| Formula | Space group | Functional | Result | measured |
|---|---|---|---|---|
| hcp aluminium | P6$_{3}$/mmc, #194 | PBE | lowest zone-centre optic mode frequency (negative when imaginary) 140.4 cm-1 | - |
| α-wolfram | - | r²SCAN | bulk modulus 320 GPa | bulk modulus 323 GPa (bcc) |